First-principles data

hexagonal SrAg$_2$Al$_3$ (10$\bar{1}$0) surface (space group #191)
functional: the study of adsorption in HSE06 (starting from r²SCAN's structures)
E$_{ads}$ of COOH (HSE06): -1.66 eV
adsorption energy of COOH relative to that of HCOO at the HSE06 level: 1.165 eV
E$_{ads}$ of HCOO (HSE06): -2.82 eV

orthorhombic Cu$_6$InGe (0 0 1) surface (space group #25)
functional: the study of adsorption in HSE06 (starting from r²SCAN's structures)
remark: on one of two sides that nearly tie
E$_{ads}$ of COOH (HSE06): -0.32 eV
adsorption energy of COOH relative to that of HCOO at the HSE06 level: 0.771 eV
E$_{ads}$ of HCOO (HSE06): -1.09 eV

orthorhombic ThAuAl$_2$ (0 1 0) surface (space group #63)
functional: the study of adsorption in HSE06 (starting from r²SCAN's structures)
E$_{ads}$ of COOH (HSE06): -1.25 eV
E$_{ads}$ of HCOO (HSE06): -2.71 eV
adsorption energy of COOH relative to that of HCOO at the HSE06 level: 1.455 eV

monoclinic AgCuSnTe$_3$ (0 0 1) surface (space group #11)
functional: the study of adsorption in HSE06 (starting from r²SCAN+rVV10's structures)
remark: at this coverage
E$_{ads}$ of COOH (HSE06): 0.01 eV

cubic Ag$_7$Sn (1 1 1) surface (space group #225)
functional: the study of adsorption in HSE06 (starting from r²SCAN+rVV10's structures)
E$_{ads}$ of COOH (HSE06): 0.16 eV
adsorption energy of COOH relative to that of HCOO at the HSE06 level: 0.792 eV
E$_{ads}$ of HCOO (HSE06): -0.63 eV

hexagonal LaNiP (10$\bar{1}$4) surface (space group #194)
functional: the study of adsorption in HSE06 (starting from r²SCAN's structures)
E$_{ads}$ of COOH (HSE06): -2.26 eV
adsorption energy of COOH relative to that of HCOO at the HSE06 level: 0.632 eV
E$_{ads}$ of HCOO (HSE06): -2.89 eV

LaNiZn (space group P-62m), (11-21) surface
functional: the study of adsorption in HSE06 (starting from r²SCAN's structures)
E$_{ads}$ of COOH (HSE06): -2.28 eV
adsorption energy of COOH relative to that of HCOO at the HSE06 level: 0.85 eV
E$_{ads}$ of HCOO (HSE06): -3.13 eV

tetragonal ZrAuAl$_2$ (1 1 1) surface (space group #123)
functional: the study of adsorption in HSE06 (starting from r²SCAN's structures)
E$_{ads}$ of COOH (HSE06): -1.27 eV
adsorption energy of COOH relative to that of HCOO at the HSE06 level: 1.467 eV
E$_{ads}$ of HCOO (HSE06): -2.73 eV